compound & space group & functional & plasma energy ħω_p [eV] & RMS Fermi velocity [×10⁵ m/s] & interconnect figure of merit ρλ [×10⁻¹⁶ Ω m²] & ω_p,min [eV] & max. plasma freq. [eV] & ρ_0λ along the best axis [×10⁻¹⁶ Ω m²] \\
\hline
Nb12PtIn3 & Pmmm & r2SCAN meta-GGA & 2.63 & 2.02 & 16.2 & 2.04 & 3.18 & 12.0 \\
monoclinic AlS2Se3Y6 & No. 12 & r2SCAN meta-GGA & 3.53 & 5.37 & 22.6 & 2.77 & 3.94 & 18.4 \\
monoclinic RhRuY3 & No. 14 & r2SCAN meta-GGA & 2.10 & 2.54 & 30.6 & 1.65 & 2.56 & 21.8 \\
orthorhombic NbPTi2 & No. 63 & r2SCAN meta-GGA & 2.78 & 2.69 & 18.4 & 2.50 & 2.95 & 17.0 \\